{"compound": "ordered Al0.5Ga0.5Sb", "space_group": "P-4m2, tetragonal", "method": "WC", "enthalpy of mixing ΔH_mix from the F-43m end members AlSb and GaSb [meV atom⁻¹]": 3.478}